Simulation summary

Calculations on Hf1 P1 V1 (Pnma) (DFT-r2SCAN optimised structure, b0 < a0 < c0) with HSE06 + Boltzmann transport with a constant mean free path (remark: the same calculation in r2SCAN missed its lab check; a component's sign depends on the scattering that is assumed) yield an ordinary low-field Hall coefficient RH for B ∥ a at 295 K (negative for electrons) of 1.80 ×10⁻¹⁰ m³/C, an ordinary Hall coefficient for B ∥ b and ωcτ ≪ 1 at 295 K (RH < 0 for electrons) of 2.79 ×10⁻¹⁰ m³/C, an ordinary Hall resistivity per unit field ρH/B at 295 K for weak B along c (negative for electron-like conduction) of -5.07 ×10⁻¹⁰ m³/C and an ordinary ⟨RH⟩ (295 K, B → 0, orientation average) of -0.157 ×10⁻¹⁰ m³/C.

Calculations on D023 Al3Zr (after r2SCAN structural relaxation) with r2SCAN+SOC + Boltzmann transport with a constant relaxation time (remark: the same calculation in r2SCAN missed its lab check on Hall coefficients for a constant mean free path; a component's sign depends on the scattering that is assumed) yield an ordinary low-field Hall coefficient RH for B ∥ a at 295 K (negative for electrons) of -5.08 ×10⁻¹⁰ m³/C, an ordinary Hall resistivity per unit field ρH/B at 295 K for weak B along c (negative for electron-like conduction) of -0.942 ×10⁻¹⁰ m³/C and an ordinary ⟨RH⟩ (295 K, B → 0, orientation average) of -3.70 ×10⁻¹⁰ m³/C.

With r2SCAN+SOC + Boltzmann transport with a constant relaxation time, we obtain for Y3WB7 (Cmcm) (r2SCAN structure, axes a < c < b) (remark: the same calculation in r2SCAN missed its lab check on Hall coefficients for a constant mean free path) an ordinary low-field Hall coefficient RH for B ∥ a at 295 K (negative for electrons) of -27.2 ×10⁻¹⁰ m³/C, an ordinary Hall coefficient for B ∥ b and ωcτ ≪ 1 at 295 K (RH < 0 for electrons) of -73.5 ×10⁻¹⁰ m³/C, an ordinary Hall resistivity per unit field ρH/B at 295 K for weak B along c (negative for electron-like conduction) of -3.64 ×10⁻¹⁰ m³/C and an ordinary ⟨RH⟩ (295 K, B → 0, orientation average) of -34.8 ×10⁻¹⁰ m³/C.

With LAK + Boltzmann transport with a constant relaxation time, we obtain for δ-Pd2Al3 (P-3m1) (after r2SCAN structural relaxation) (remark: the same calculation in r2SCAN missed its lab check on Hall coefficients for a constant mean free path) an ordinary low-field Hall coefficient RH for B ∥ a at 295 K (negative for electrons) of 3.05 ×10⁻¹⁰ m³/C, an ordinary Hall resistivity per unit field ρH/B at 295 K for weak B along c (negative for electron-like conduction) of 4.13 ×10⁻¹⁰ m³/C and an ordinary ⟨RH⟩ (295 K, B → 0, orientation average) of 3.41 ×10⁻¹⁰ m³/C.

Calculations on NaSn2As2 (R-3m) (r2SCAN structure) with r2SCAN+SOC + Boltzmann transport with a constant relaxation time (remark: the same calculation in r2SCAN missed its lab check on Hall coefficients for a constant mean free path; without dispersion, so weakly bound layers or chains may lie too far apart; the mean Hall coefficient's sign depends on the scattering that is assumed; so anisotropic that a polycrystal's value can lie far from the mean) yield an ordinary low-field Hall coefficient RH for B ∥ a at 295 K (negative for electrons) of -8.32 ×10⁻¹⁰ m³/C, an ordinary Hall resistivity per unit field ρH/B at 295 K for weak B along c (negative for electron-like conduction) of -5.36 ×10⁻¹⁰ m³/C and an ordinary ⟨RH⟩ (295 K, B → 0, orientation average) of -7.33 ×10⁻¹⁰ m³/C.

With HSE06 + Boltzmann transport with a constant relaxation time, we obtain for Al12 Mo1 (Im-3) (after r2SCAN structural relaxation) (remark: the same calculation in r2SCAN missed its lab check on Hall coefficients for a constant mean free path) a normal Hall coefficient at 295 K (low field, negative for n-type conduction) of -5.16 ×10⁻¹⁰ m³/C.

Calculations on Pt5AgSi (P4/mmm) (r2SCAN structure) with PBEsol + Boltzmann transport with a constant mean free path (remark: the same calculation in r2SCAN missed its lab check; the mean Hall coefficient's sign depends on the scattering that is assumed; may not be converged) yield an ordinary low-field Hall coefficient RH for B ∥ a at 295 K (negative for electrons) of 0.698 ×10⁻¹⁰ m³/C, an ordinary Hall resistivity per unit field ρH/B at 295 K for weak B along c (negative for electron-like conduction) of 0.487 ×10⁻¹⁰ m³/C and an ordinary ⟨RH⟩ (295 K, B → 0, orientation average) of 0.628 ×10⁻¹⁰ m³/C.

With r2SCAN + Boltzmann transport with a constant mean free path, we obtain for Au1 Sc1 Si1 (P-6m2) (after r2SCAN structural relaxation) (remark: this method missed its lab check; a component's sign depends on the scattering that is assumed; the bands' parts of the mean Hall coefficient nearly cancel, so unequal scattering could change even its sign) an ordinary low-field Hall coefficient RH for B ∥ a at 295 K (negative for electrons) of -29.8 ×10⁻¹⁰ m³/C, an ordinary Hall resistivity per unit field ρH/B at 295 K for weak B along c (negative for electron-like conduction) of 64.6 ×10⁻¹⁰ m³/C and an ordinary ⟨RH⟩ (295 K, B → 0, orientation average) of 1.66 ×10⁻¹⁰ m³/C.

Calculations on Ti2CS (P63/mmc) (r2SCAN structure) with r2SCAN + Boltzmann transport with a constant mean free path (remark: this method missed its lab check) yield an ordinary low-field Hall coefficient RH for B ∥ a at 295 K (negative for electrons) of -20.4 ×10⁻¹⁰ m³/C, an ordinary Hall resistivity per unit field ρH/B at 295 K for weak B along c (negative for electron-like conduction) of -7.78 ×10⁻¹⁰ m³/C and an ordinary ⟨RH⟩ (295 K, B → 0, orientation average) of -16.2 ×10⁻¹⁰ m³/C.

Calculations on Au1 H3 Ti3 (Pm-3n) (after r2SCAN structural relaxation) with r2SCAN + Boltzmann transport with a constant mean free path (remark: this method missed its lab check) yield a normal Hall coefficient at 295 K (low field, negative for n-type conduction) of 3.63 ×10⁻¹⁰ m³/C.

Calculations on Y3Ag3Ga8 (Immm) (r2SCAN structure, axes a < b < c) with PBEsol + Boltzmann transport with a constant mean free path (remark: the same calculation in r2SCAN missed its lab check) yield an ordinary low-field Hall coefficient RH for B ∥ a at 295 K (negative for electrons) of -19.7 ×10⁻¹⁰ m³/C, an ordinary Hall coefficient for B ∥ b and ωcτ ≪ 1 at 295 K (RH < 0 for electrons) of -9.15 ×10⁻¹⁰ m³/C, an ordinary Hall resistivity per unit field ρH/B at 295 K for weak B along c (negative for electron-like conduction) of -7.76 ×10⁻¹⁰ m³/C and an ordinary ⟨RH⟩ (295 K, B → 0, orientation average) of -12.2 ×10⁻¹⁰ m³/C.

Calculations on LaGeI (P-3m1) (r2SCAN structure) with r2SCAN+SOC + Boltzmann transport with a constant relaxation time (remark: the same calculation in r2SCAN missed its lab check on Hall coefficients for a constant mean free path; without dispersion, so weakly bound layers or chains may lie too far apart; so anisotropic that a polycrystal's value can lie far from the mean; numerically unsure, as it hardly conducts in one direction) yield an ordinary low-field Hall coefficient RH for B ∥ a at 295 K (negative for electrons) of -2.77 ×10⁻¹⁰ m³/C, an ordinary Hall resistivity per unit field ρH/B at 295 K for weak B along c (negative for electron-like conduction) of -2.41 ×10⁻¹⁰ m³/C and an ordinary ⟨RH⟩ (295 K, B → 0, orientation average) of -2.65 ×10⁻¹⁰ m³/C.

Calculations on Au1 Lu1 Si1 (P-6m2) (after r2SCAN structural relaxation) with r2SCAN + Boltzmann transport with a constant mean free path (remark: this method missed its lab check; the mean Hall coefficient's sign depends on the scattering that is assumed; the bands' parts of the mean Hall coefficient nearly cancel, so unequal scattering could change even its sign) yield an ordinary low-field Hall coefficient RH for B ∥ a at 295 K (negative for electrons) of -30.0 ×10⁻¹⁰ m³/C, an ordinary Hall resistivity per unit field ρH/B at 295 K for weak B along c (negative for electron-like conduction) of 19.1 ×10⁻¹⁰ m³/C and an ordinary ⟨RH⟩ (295 K, B → 0, orientation average) of -13.6 ×10⁻¹⁰ m³/C.

With r2SCAN + Boltzmann transport with a constant mean free path, we obtain for SrNi5P3 (Cmcm) (r2SCAN structure, axes a < c < b) (remark: this method missed its lab check; a component's sign depends on the scattering that is assumed; the bands' parts of the mean Hall coefficient nearly cancel, so unequal scattering could change even its sign) an ordinary low-field Hall coefficient RH for B ∥ a at 295 K (negative for electrons) of 0.712 ×10⁻¹⁰ m³/C, an ordinary Hall coefficient for B ∥ b and ωcτ ≪ 1 at 295 K (RH < 0 for electrons) of -0.916 ×10⁻¹⁰ m³/C, an ordinary Hall resistivity per unit field ρH/B at 295 K for weak B along c (negative for electron-like conduction) of 2.70 ×10⁻¹⁰ m³/C and an ordinary ⟨RH⟩ (295 K, B → 0, orientation average) of 0.831 ×10⁻¹⁰ m³/C.

Calculations on Al2 Ba1 Ge2 (I4/mmm) (after r2SCAN structural relaxation) with PBEsol + Boltzmann transport with a constant mean free path (remark: the same calculation in r2SCAN missed its lab check) yield an ordinary low-field Hall coefficient RH for B ∥ a at 295 K (negative for electrons) of 8.05 ×10⁻¹⁰ m³/C, an ordinary Hall resistivity per unit field ρH/B at 295 K for weak B along c (negative for electron-like conduction) of 5.51 ×10⁻¹⁰ m³/C and an ordinary ⟨RH⟩ (295 K, B → 0, orientation average) of 7.21 ×10⁻¹⁰ m³/C.

Calculations on In1 Rh1 Y1 (P-62m) (after r2SCAN structural relaxation) with PBEsol + Boltzmann transport with a constant mean free path (remark: the same calculation in r2SCAN missed its lab check; so anisotropic that a polycrystal's value can lie far from the mean) yield an ordinary low-field Hall coefficient RH for B ∥ a at 295 K (negative for electrons) of -1.45 ×10⁻¹⁰ m³/C, an ordinary Hall resistivity per unit field ρH/B at 295 K for weak B along c (negative for electron-like conduction) of -3.07 ×10⁻¹⁰ m³/C and an ordinary ⟨RH⟩ (295 K, B → 0, orientation average) of -1.99 ×10⁻¹⁰ m³/C.

Calculations on Be1 Rh1 (Pm-3m) with PBEsol + Boltzmann transport with electron-phonon scattering (remark: the same calculation in r2SCAN missed its lab check on Hall coefficients for a constant mean free path) yield a normal Hall coefficient at 295 K (low field, negative for n-type conduction) of 1.26 ×10⁻¹⁰ m³/C and a μ_Hall (T = 295 K, e-ph scattering only) of 21 cm²/Vs.

Calculations on BaOs4Sb12 (Im-3) (r2SCAN structure) with PBEsol + Boltzmann transport with a constant mean free path (remark: the same calculation in r2SCAN missed its lab check) yield a normal Hall coefficient at 295 K (low field, negative for n-type conduction) of 4.93 ×10⁻¹⁰ m³/C.

Calculations on B1 Co1 Re1 (Pnma) (DFT-r2SCAN optimised structure, b0 < a0 < c0) with LAK + Boltzmann transport with a constant relaxation time (remark: the same calculation in r2SCAN missed its lab check on Hall coefficients for a constant mean free path; a component's sign depends on the scattering that is assumed; so anisotropic that a polycrystal's value can lie far from the mean) yield an ordinary low-field Hall coefficient RH for B ∥ a at 295 K (negative for electrons) of 0.388 ×10⁻¹⁰ m³/C, an ordinary Hall coefficient for B ∥ b and ωcτ ≪ 1 at 295 K (RH < 0 for electrons) of -2.49 ×10⁻¹⁰ m³/C, an ordinary Hall resistivity per unit field ρH/B at 295 K for weak B along c (negative for electron-like conduction) of 2.82 ×10⁻¹⁰ m³/C and an ordinary ⟨RH⟩ (295 K, B → 0, orientation average) of 0.239 ×10⁻¹⁰ m³/C.

Calculations on Mg3 Ni2 Ti1 (Fd-3m) (after r2SCAN structural relaxation) with r2SCAN + Boltzmann transport with a constant mean free path (remark: this method missed its lab check) yield a normal Hall coefficient at 295 K (low field, negative for n-type conduction) of 2.79 ×10⁻¹⁰ m³/C.

With r2SCAN+SOC + Boltzmann transport with a constant relaxation time, we obtain for Lu5 Pt3 (P6_3/mcm) (after r2SCAN structural relaxation) (remark: the same calculation in r2SCAN missed its lab check on Hall coefficients for a constant mean free path; a component's sign depends on the scattering that is assumed) an ordinary low-field Hall coefficient RH for B ∥ a at 295 K (negative for electrons) of 5.99 ×10⁻¹⁰ m³/C, an ordinary Hall resistivity per unit field ρH/B at 295 K for weak B along c (negative for electron-like conduction) of -3.52 ×10⁻¹⁰ m³/C and an ordinary ⟨RH⟩ (295 K, B → 0, orientation average) of 2.82 ×10⁻¹⁰ m³/C.

With PBEsol + Boltzmann transport with a constant relaxation time, we obtain for Ni3Si (Pm-3m) (r2SCAN structure) (remark: the same calculation in r2SCAN missed its lab check on Hall coefficients for a constant mean free path; the mean Hall coefficient's sign depends on the scattering that is assumed) a normal Hall coefficient at 295 K (low field, negative for n-type conduction) of -8.39 ×10⁻¹⁰ m³/C.

Calculations on LaZn2Al2 (I4/mmm) (r2SCAN structure) with r2SCAN+SOC + Boltzmann transport with a constant relaxation time (remark: the same calculation in r2SCAN missed its lab check on Hall coefficients for a constant mean free path; a component's sign depends on the scattering that is assumed) yield an ordinary low-field Hall coefficient RH for B ∥ a at 295 K (negative for electrons) of 4.77 ×10⁻¹⁰ m³/C, an ordinary Hall resistivity per unit field ρH/B at 295 K for weak B along c (negative for electron-like conduction) of -0.078 ×10⁻¹⁰ m³/C and an ordinary ⟨RH⟩ (295 K, B → 0, orientation average) of 3.15 ×10⁻¹⁰ m³/C.

Calculations on Y6Pt13Al4 (Im-3m) (r2SCAN structure) with LAK + Boltzmann transport with a constant mean free path (remark: the same calculation in r2SCAN missed its lab check) yield a normal Hall coefficient at 295 K (low field, negative for n-type conduction) of 4.45 ×10⁻¹⁰ m³/C.

With PBEsol + Boltzmann transport with a constant mean free path, we obtain for Ti2GaN (P63/mmc) (r2SCAN structure) (remark: the same calculation in r2SCAN missed its lab check) an ordinary low-field Hall coefficient RH for B ∥ a at 295 K (negative for electrons) of -3.16 ×10⁻¹⁰ m³/C, an ordinary Hall resistivity per unit field ρH/B at 295 K for weak B along c (negative for electron-like conduction) of -4.20 ×10⁻¹⁰ m³/C and an ordinary ⟨RH⟩ (295 K, B → 0, orientation average) of -3.51 ×10⁻¹⁰ m³/C.

Calculations on Ba1 Pd1 Si1 (P2_13) (after r2SCAN structural relaxation) with PBEsol + Boltzmann transport with a constant mean free path (remark: the same calculation in r2SCAN missed its lab check) yield a normal Hall coefficient at 295 K (low field, negative for n-type conduction) of 15.4 ×10⁻¹⁰ m³/C.

With r2SCAN+SOC + Boltzmann transport with a constant mean free path, we obtain for PtTe2 (P-3m1) (r2SCAN structure) (remark: the same calculation in r2SCAN missed its lab check; without dispersion, so weakly bound layers or chains may lie too far apart) an ordinary low-field Hall coefficient RH for B ∥ a at 295 K (negative for electrons) of -11.4 ×10⁻¹⁰ m³/C, an ordinary Hall resistivity per unit field ρH/B at 295 K for weak B along c (negative for electron-like conduction) of -7.13 ×10⁻¹⁰ m³/C and an ordinary ⟨RH⟩ (295 K, B → 0, orientation average) of -9.98 ×10⁻¹⁰ m³/C.

With PBEsol + Boltzmann transport with a constant relaxation time, we obtain for Ba1 Ge3 Pt1 (I4mm) (after r2SCAN structural relaxation) (remark: the same calculation in r2SCAN missed its lab check on Hall coefficients for a constant mean free path; a component's sign depends on the scattering that is assumed) an ordinary low-field Hall coefficient RH for B ∥ a at 295 K (negative for electrons) of 2.38 ×10⁻¹⁰ m³/C, an ordinary Hall resistivity per unit field ρH/B at 295 K for weak B along c (negative for electron-like conduction) of 5.66 ×10⁻¹⁰ m³/C and an ordinary ⟨RH⟩ (295 K, B → 0, orientation average) of 3.47 ×10⁻¹⁰ m³/C.

With HSE06 + Boltzmann transport with a constant mean free path, we obtain for Cu2Cd Laves phase (P6_3/mmc) (after r2SCAN structural relaxation) (remark: the same calculation in r2SCAN missed its lab check) an ordinary low-field Hall coefficient RH for B ∥ a at 295 K (negative for electrons) of 0.007 ×10⁻¹⁰ m³/C, an ordinary Hall resistivity per unit field ρH/B at 295 K for weak B along c (negative for electron-like conduction) of -1.05 ×10⁻¹⁰ m³/C and an ordinary ⟨RH⟩ (295 K, B → 0, orientation average) of -0.345 ×10⁻¹⁰ m³/C.

With LAK + Boltzmann transport with a constant relaxation time, we obtain for Ca1 Cd1 Pd1 (Pnma) (DFT-r2SCAN optimised structure, b0 < a0 < c0) (remark: the same calculation in r2SCAN missed its lab check on Hall coefficients for a constant mean free path; a component's sign depends on the scattering that is assumed) an ordinary low-field Hall coefficient RH for B ∥ a at 295 K (negative for electrons) of -0.042 ×10⁻¹⁰ m³/C, an ordinary Hall coefficient for B ∥ b and ωcτ ≪ 1 at 295 K (RH < 0 for electrons) of -1.47 ×10⁻¹⁰ m³/C, an ordinary Hall resistivity per unit field ρH/B at 295 K for weak B along c (negative for electron-like conduction) of -0.839 ×10⁻¹⁰ m³/C and an ordinary ⟨RH⟩ (295 K, B → 0, orientation average) of -0.784 ×10⁻¹⁰ m³/C.

Calculations on Ni11 Zr9 (I4/m) (after r2SCAN structural relaxation) with r2SCAN + Boltzmann transport with a constant relaxation time (remark: this method missed its lab check on Hall coefficients for a constant mean free path) yield an ordinary low-field Hall coefficient RH for B ∥ a at 295 K (negative for electrons) of 2.47 ×10⁻¹⁰ m³/C, an ordinary Hall resistivity per unit field ρH/B at 295 K for weak B along c (negative for electron-like conduction) of 8.04 ×10⁻¹⁰ m³/C and an ordinary ⟨RH⟩ (295 K, B → 0, orientation average) of 4.33 ×10⁻¹⁰ m³/C.

Calculations on TiB (Pnma) (r2SCAN structure, axes b < c < a) with LAK + Boltzmann transport with a constant mean free path (remark: the same calculation in r2SCAN missed its lab check; so anisotropic that a polycrystal's value can lie far from the mean) yield an ordinary low-field Hall coefficient RH for B ∥ a at 295 K (negative for electrons) of 0.232 ×10⁻¹⁰ m³/C, an ordinary Hall coefficient for B ∥ b and ωcτ ≪ 1 at 295 K (RH < 0 for electrons) of 1.81 ×10⁻¹⁰ m³/C, an ordinary Hall resistivity per unit field ρH/B at 295 K for weak B along c (negative for electron-like conduction) of 0.413 ×10⁻¹⁰ m³/C and an ordinary ⟨RH⟩ (295 K, B → 0, orientation average) of 0.819 ×10⁻¹⁰ m³/C.